Simulation summary

We ran a mean-field microkinetic model on rev-vdW-DF2 (worse than guessing on published processes) on thermal ALD of TiAl on Al-terminated γ-TiAl(110) from TiCpCl3, then AlI3, then H2 (doses: 10 Pa for 2 s then 100 Pa for 10 s then 100 Pa for 10 s, with 5 s purges) (remark: this model missed its lab check; the model has no sink for the precursor's carbon, so any that stays limits growth; saturation is unsure, as dense layers rebuild the surface; etching, with solid TiC favoured; that may be false, as this functional puts deposition too far uphill) and found that its net number of Al atoms deposited per unit area per cycle at 300 °C is -0.79 atoms/nm² and its net number of Ti atoms deposited per unit area per cycle at 300 °C is -0.79 atoms/nm². When acetone adsorbed on pristine Ru(0001) (1.01 nm² cell) is calculated with rev-vdW-DF2//r2SCAN+rVV10 (remark: this method missed its lab check on desorption), the ΔE_ads for the molecularly adsorbed state (negative = stable) is -1.06 eV. We ran r2SCAN meta-GGA on the Σ13 (320)[001] symmetric tilt grain boundary in diamond-cubic Si and found that its largest interstitial site radius, taken to the nearest atomic centre rather than the atom's surface is 2.53 Å. When an O atom (neighbours Zn at 1.92 Å (which has 4 O), In at 2.09 Å (4 O), In at 2.45 Å (6 O), In at 2.48 Å (5 O); 2.73 Å from the defect) at an O vacancy (charge +2; the missing O was bonded to 2 In and 1 Zn; nearest metals In at 2.2 Å, Zn at 2.3 Å, In at 2.4 Å, Ga at 3.2 Å and In at 3.5 Å) in a-InGaZnO4 at a low density of 4.75 g/cm³ (1 eV broadening, energy scale calibrated to ZnO's measured peak) is calculated with LAK with a full core hole on r2SCAN geometries (remark: not checked against measurements; a learned potential made the glass; includes a lasting rearrangement of the glass), the σ_peak (O K-edge absorption, 1st of 4 peaks) is 0.38 Mb, the O K-edge XANES peak height (absolute cross section, 2nd of 4 peaks) is 0.91 Mb, the photoabsorption cross-section σ at the 3rd of 4 O K-edge peaks is 0.68 Mb and the O K-edge NEXAFS peak height (absolute cross section, 4th of 4 peaks) is 0.41 Mb. We ran scalar-relativistic Hartree-Fock on an isolated pair of neutral Mo and Hf atoms (lowest electronic state found, head-on collision, by centre-of-mass energy) (remark: not checked against measurements; lacks spin-orbit coupling, which matters here) and found that its distance of closest approach r0 at E = 3 eV is 2.005 Å, its distance of closest approach r0 at E = 10 eV is 1.666 Å, its distance of closest approach r0 at E = 30 eV is 1.420 Å and its distance of closest approach r0 at E = 100 eV is 1.160 Å. We ran r2SCAN + a Boltzmann size-effect model on NbPd2 (Immm, orthorhombic) ((101) top surface, current in that plane and perpendicular to [010], single crystal with fully diffuse surfaces) (remark: not checked against measurements; its bulk resistivity comes from a calculation that missed its lab check) and found that its film resistivity ρ at t = 5 nm, T = 295 K is 34.3 uOhm cm, its film resistivity ρ at t = 10 nm, T = 295 K is 26.8 uOhm cm and its film resistivity ρ at t = 20 nm, T = 295 K is 22.9 uOhm cm. We ran transition-state theory on optB88-vdW//r2SCAN+rVV10 on HfCl4 adsorbed on a full inhibitor layer of methanethiol (bound by MeSH → CH3S* + ½ H2; 8.1 per nm²), less one molecule per cell, on bare W(110) (1.48 nm² cell, gas at 10 Pa) (remark: not checked against measurements; the reference layer relaxed to a lower form; with estimated vibrations) and found that its common logarithm of the fraction of sites occupied by the intact molecule at equilibrium at 250 °C, disregarding reactions is -8.4. When a shorted MIM structure with TiN(001) plates and a (001)-oriented P4mm BaTiO3 insulator (17 cation planes thick, ending in BaO, rock-salt TiN strained to fit the film, abrupt single-domain model, planes counted from the interface that the polarization points away from) is calculated with r2SCAN+rVV10 (remark: not checked against measurements; the electrode is strained by up to 6.1%), the N(EF) in cation plane 1 is 0.021 per eV per cation, the N(EF) in cation plane 2 is 0.18 per eV per cation, the N(EF) in cation plane 3 is 0.0039 per eV per cation, the N(EF) in cation plane 4 is 0.55 per eV per cation, the N(EF) in cation plane 5 is 0.0055 per eV per cation and the N(EF) in cation plane 6 is 0.36 per eV per cation.